Simulation summary

At the PBEsol+SOC level, the (100) surface of TaRh (Pmma, #51) (thickness t = 20.4 Å) shows a density of electronic states g(E) within roughly 0.2 eV on either side of the Fermi level of 0.734 states/eV per atom.
According to DFT-LDA, the (10-10) surface of Ti3ZnN (P63/mmc, #194) (thickness t = 19.6 Å) has a density of electronic states g(E) within roughly 0.2 eV on either side of the Fermi level of 0.626 states/eV per atom.
According to HSEsol, Hf3TiPd2 (P4mm, #99) has a calculated E_g of 0.0 eV.
At the HSE06 hybrid DFT level, Mg2HgZnS4 (I-42m, #121) shows a calculated E_g of 2.8 eV.
According to r2SCAN meta-GGA, ZrSnS3Se (Cm, #8) (remark: doubtful: it includes the strain energy of another functional's geometry) has an enthalpy of formation of -1.1 eV per atom.
According to HISS, the (110) surface of La2Ti2O7 (C2/m, #12) (thickness t = 11.6 Å) has an IP of 7.6 eV.
At the HSE06 hybrid DFT level, the neutral point defect Sb_In (next to 1 Sb and 5 Se) in In3SbSe2 (I4/mmm, #139) (30 atoms per supercell) shows a density of electronic states g(E) within roughly 0.4 eV on either side of the Fermi level of 0.269 states/eV per atom.
At the r2SCAN+D3(BJ)-ATM level, Pd8SnAs2 (P-1, #2) shows a calculated E_g of 0.0 eV.